DFT results

At the r2SCAN level, TiP3TeO12 [R3c] shows a g(EF) of 0.086 per eV per atom.
According to r2SCAN, Ba3Pd4Al7 [C2/m] has a g(EF) of 0.49 per eV per atom.
At the r2SCAN level, strontium digermanide [P63mc] shows a g(EF) of 0.080 per eV per atom.
At the r2SCAN level, MgRhCuGa intermetallic [Pmmm] shows a g(EF) of 0.45 per eV per atom.